crystal & symmetry & system & method & remark & result & experiment \\
\hline
Heusler NbRu2Al & - & (001) in-plane biaxial strain of +1% & HSE06 & doubtful & calculated lowest direct band-gap energy E_dir 0.545 eV & - \\
Ga2O3 & Pnma, #62 & - & B3LYP+SOC & - & calculated lowest direct band-gap energy E_dir 3.840 eV & Ga2O3 (β, C2/m): smallest direct gap 4.9 eV (ARPES) \\
Sc5InN6 & P2/m & - & LDA & - & calculated lowest direct band-gap energy E_dir 0.419 eV & - \\
CsPbSb & P63mc & - & HSE06 & - & calculated lowest direct band-gap energy E_dir 0.846 eV & - \\
Ag2PbCl4 & C2/m, #12 & with the lattice vectors of Ag2PbBr4 & HSE06 & - & calculated lowest direct band-gap energy E_dir 3.962 eV & - \\
NaScO2 & P63/mmc, #194 & - & r2SCAN & - & calculated lowest direct band-gap energy E_dir 4.992 eV & - \\
B4P2AsSb & R3m, #160 & - & r2SCAN & - & calculated lowest direct band-gap energy E_dir 1.948 eV & - \\
HgZn2Te3 & P3m1, #156 & shear strain of +1.2% between the [1-100] and [11-20] directions & HSE06 & - & calculated lowest direct band-gap energy E_dir 1.039 eV; strain-induced change in total energy 0.311 meV per atom; tangential stress 0.269 GPa & - \\